Simulation summary

Crystal & Space group & Case & Method & Remark & Result & observed \\
\hline
K2SbNbO6 & Fm-3m & - & SevenNet-l3i5 (machine-learned potential) & - & longitudinal speed of sound in a polycrystal 7.943 km/s; transverse speed of sound in a polycrystal 4.667 km/s; elastic Debye temperature 653.1 K & - \\
GeSi2O6 & No. 21 & biaxially strained by -0.8% in the (001) plane & PET-MAD-S 1.6 (machine-learned potential) & - & energy relative to the unstrained cell 0.711 meV/atom; mean in-plane stress, positive in tension -0.978 GPa & - \\
rhombohedral Bi & R-3m & - & GGA-PBE & - & lattice constant a 4.585 Å; lattice constant c 12.14 Å; density 9.419 g/cm³; mean distance to the nearest neighbour 3.108 Å; shortest distance from Bi to its first shell of neighbours 3.108 Å; longest distance from Bi to its first shell of neighbours 3.108 Å & a = 4.546, c = 11.862 Å (trigonal), density 9.8 g/cm³ (native bismuth) \\
3C-silicon carbide & No. 216 & - & r²SCAN+D4 & doubtful: it includes the strain energy of another functional's geometry & formation energy -0.38 eV per atom & formation enthalpy -65.3 kJ/mol (cubic, beta, 298.15 K) \\